Computed values

[r2SCAN+rVV10] LiCaBiTe (space group P4/nmm, no. 129): net magnetic moment = 0.0 μB/atom